bilayer of WSiGeN4 (N-Si-N-W-N-Ge-N from the bottom) on WSiGeN4 (N-Ge-N-W-N-Si-N from the bottom) in AbBcBbA BcCaCcB stacking, anion positions in capital letters, lowest atomic plane first
functional: rev-vdW-DF2
remark: not checked against measurements
valence band maximum relative to the vacuum above: -5.547 eV
conduction band minimum relative to the vacuum above: -4.046 eV

PtSSe on ZrS2 with the S plane at the interface (S-Pt-Se upward), AbC BcA stacking, registry given bottom first, anions in caps, strained to a shared lattice constant a
functional: rev-vdW-DF2 with spin-orbit coupling
remark: not checked against measurements
valence band maximum relative to the vacuum above (at 0.28 of the way from Γ to K): -5.519 eV
share of the valence band maximum on layer 1 from the bottom: 18 %
share of the valence band maximum on layer 2 from the bottom: 82 %
conduction band minimum relative to the vacuum above (at M): -4.805 eV
share of the conduction band minimum on layer 1 from the bottom: 99 %
share of the conduction band minimum on layer 2 from the bottom: 1 %